Calculations on Mg3ScN3 (P63/mmc) with r2SCAN meta-GGA yield a D_calc of 3.14 g/cm3, an energy relative to competing phases of 94 meV/atom and an atomisation energy per atom of 4.55 eV atom⁻¹.